r2SCAN+rVV10 with HSE06 band edges predicts that Fm-3m NaCl(100) on F-43m InAs(100) has a valence offset (film less substrate) of -3.25 eV and a conduction offset (film less substrate) of 3.14 eV.
r2SCAN+rVV10 gives bilayer Na2Pt(OH)6 a work of separation of 0.560 J/m², a shear stiffness of 163 GPa/nm and a gap between the layers' outermost nuclei of 0.874 Å.
r2SCAN+rVV10 with HSE06 band edges gives I4/mmm In(110)/Fm-3m RbBr(100) (remark: this method failed a lab check: a barrier's change between two metals on one substrate) an electron barrier of 2.50 eV and a hole barrier of 2.86 eV.
r2SCAN+rVV10 with HSE06 band edges gives Pm-3m NiAl(110)/P-3m1 CaI2(0001) (remark: this method failed a lab check: a barrier's change between two metals on one substrate) an electron barrier of 2.02 eV and a hole barrier of 2.26 eV.
r2SCAN+rVV10 predicts that P-3m1 Ta2C(10-10) on top of Fm-3m CaO(100) (remark: this method failed a lab check: work of separation) has a work of separation of 1.29 J/m².
G₀W₀@r2SCAN gives α-Al2O3 (R-3c) a calculated least direct gap by G0W0 with spin-orbit coupling of 9.64 eV and a calculated excess of the least direct gap over the band gap by G0W0 with spin-orbit coupling of 0.00 eV.
r2SCAN+rVV10 predicts that Fm-3m Pt(110) on Cmce CoGe2(201) has a work of separation of 3.95 J/m², a shortest distance across of 2.44 Å and a contact potential of 0.627 eV.
r2SCAN+rVV10 with HSE06 band edges gives F-43m TiCoSb(110) on F-43m YPtSb(110) a valence offset (film less substrate) of -0.781 eV and a conduction offset (film less substrate) of -0.0231 eV.
r2SCAN+rVV10 gives beta-TeO3 a formation energy of -1.01 eV/atom. Experiment gives it a formation enthalpy of -348 kJ/mol, or -0.902 eV/atom (298 K).
r2SCAN+rVV10 with HSE06 band edges predicts that a MoTe2/WS2 heterobilayer (remark: this method failed a lab check: barrier for holes) has a hole barrier from the lower sheet into the upper of -0.747 eV.
DFT-r2SCAN gives the (100) surface of Ti2Ir5Ga (P4/mmm) a surface energy of 2.65 J/m2.
r2SCAN+rVV10 predicts that P4/mmm MnIr(112) on top of Fm-3m CaS(100) (remark: this method failed a lab check: work of separation) has a work of separation of 1.67 J/m².
r2SCAN with hybrid band edges gives the amorphous ScYO3/4H-SiC interface (remark: a learned potential made the glass) a hole barrier of 2.40 eV.
r2SCAN+rVV10 with HSE06 band edges gives Fm-3m NaBr(100) on P21/c NdSe2(100) (remark: 4f levels left out) a valence offset (film less substrate) of -2.88 eV and a conduction offset (film less substrate) of 2.01 eV.
r2SCAN+rVV10 gives I-42d AgAlTe2(101) on top of R-3m LiCoO2(0001) a work of separation of 0.470 J/m², a shortest distance across of 2.43 Å and an interface dipole of 1.62 eV.
r2SCAN+rVV10 with HSE06 band edges gives Fm-3m Pt(111)/P4_2/nmc ZrO2(101) (remark: this method failed a lab check: a barrier's change between two metals on one substrate) an electron barrier of 2.63 eV and a hole barrier of 3.07 eV.
r2SCAN+rVV10 gives the LaInO3(001) (orthorhombic perovskite type)/Os(0001) interface a spacing of 1.49 Å.
r2SCAN+rVV10 with HSE06 band edges predicts that P6_3mc BeO(10-10) on I4/mcm Ba3TiS5(001) has a valence offset (film less substrate) of -4.04 eV and a conduction offset (film less substrate) of 3.35 eV.
r2SCAN+rVV10 gives monolayer MoSi2N4 on TaS2 a unrelaxed work of separation of 0.322 J/m², a spacing of 3.30 Å, a work function of the contact of 6.13 eV and a change of vacuum level on adding the sheet of -0.682 eV.
r2SCAN+rVV10 predicts that the MgAl2O4(001) (spinel type)/TiN(001) interface has a spacing of 2.08 Å.
r2SCAN with HSE06 band edges predicts that an Al/InGaAs2(110) Schottky junction (remark: this method failed a lab check: a barrier's change between two contacts on one III–V crystal; this method failed a lab check: a barrier's change between two nitrides or other such compounds on Si or Ge) has an electron barrier of -0.0682 eV and a hole barrier of 0.587 eV.
r2SCAN+rVV10 gives F-43m ZnS(110) on top of Fd-3m La2Zr2O7(110) a work of separation of 0.769 J/m², a shortest distance across of 1.97 Å and an interface dipole of 1.63 eV.
r2SCAN+rVV10 predicts that Cmcm ZrGe2(010) on top of Fm-3m SrS(100) has a shortest distance across of 2.47 Å and an interface dipole of 1.61 eV.
HSE06 + SOC predicts that In0.8125Al0.125Ga0.0625As/In0.25Al0.75As0.1875Sb0.8125 (substrate: In0.875Al0.125As(001)) has an electron barrier from the first layer into the second of 1.13 eV, a hole barrier from the first layer into the second of -0.390 eV, a calculated first layer's gap of 0.559 eV and a calculated second layer's gap of 1.30 eV.
r2SCAN+rVV10 with HSE06 band edges gives Fm-3m NaF(100) on R-3m NaScO2(0001), fit 2 a valence offset (film less substrate) of -3.79 eV and a conduction offset (film less substrate) of -0.746 eV.
r2SCAN+rVV10 gives the BeO(10−10) (wurtzite type)/Pd(001) interface a spacing of 2.25 Å.
HSE06 + SOC gives GaAs0.6875P0.3125/Ge on Ge(110) a hole barrier from the first layer into the second of -0.671 eV, a calculated first layer's gap of 1.51 eV and a calculated second layer's gap of 0.716 eV.
r2SCAN+rVV10 gives the Mo2N(001) (anti-anatase type)/Mo(110) interface a work of separation of 4.32 J/m², a work of adhesion (at most twice the metal's surface energy) of 4.32 J/m², a contact angle of 73.7 degrees and a spacing of 2.17 Å.
DFT-PBEsol predicts that intermetallic V2W2Os (I4/mmm) has a density of 15.46 g/cm³, an energy above competing phases of 39 meV/atom and a states at Fermi level of 0.65 per eV per atom.
r2SCAN+rVV10 predicts that Im-3m V(110) on top of F-43m ZnS(110) has a shortest distance across of 2.35 Å and an interface dipole of 0.369 eV.
r2SCAN with HSE06 band edges predicts that Lu3Si5 on Si(110) has an electron barrier of 0.750 eV and a hole barrier of 0.369 eV.
DFT-r2SCAN predicts that ordered Mg0.75Cd0.125Zn0.125O (P4/mmm) has a strain at the best match to Ge(001) that keeps its symmetry of 7.1 %, a smallest cell that fits Ge(001) within 2% of 145 Å², a strain at the best simple match to Ge(001) that keeps its symmetry of 7.1 % and a strain at the best simple match to Ge(001) of 7.1 %.